Calculated properties

Compound	Symmetry	System	Functional	Distance from Si to N (the 4 nearest N) [Å]	Stretching force constant between Si and N (the 4 nearest N) [eV/Å²]
wurtzite AlN	P63mc	Si on Al's site, charge +1	r²SCAN	1.78	11.7